Calculated properties

hexagonal close-packed Rh (at a pressure of 4.5 GPa) was studied in DFT-PBEsol, where its DOS near EF (about ±0.2 eV) equals 1.607 states/eV per atom and its mean Fermi velocity ⟨vF⟩ equals 3.925 10⁵ m/s. Within DFT-PBEsol, Ti2CN (R-3m) (uniaxially strained by +4.5% along [1-100]) is found to have a DOS near EF (about ±0.2 eV) of 0.345 states/eV per atom and a mean Fermi velocity ⟨vF⟩ of 5.769 10⁵ m/s. Within DFT-PBE, lead germanide (PbGe9) (Imm2) (remark: doubtful) is found to have a DOS near EF (about ±0.2 eV) of 0.079 states/eV per atom. Within DFT-PBEsol, the V-W compound VW (Pm-3m) is found to have a DOS near EF (about ±0.2 eV) of 0.793 states/eV per atom and a mean Fermi velocity ⟨vF⟩ of 5.768 10⁵ m/s.